Calculated properties

When ordered Cs0.25Na0.5Li0.25N3 [C2] is calculated with DFT (r2SCAN), the formation energy per atom is -0.10 eV/atom.